## Cs₂OsCl₄Br₂ [I4/mmm, #139], neutral Vac(Os), vs. pure elements, 36 atoms/cell
mBEEF results
remark: doubtful: it includes the strain energy of another functional's geometry
defect formation energy: 4.11 eV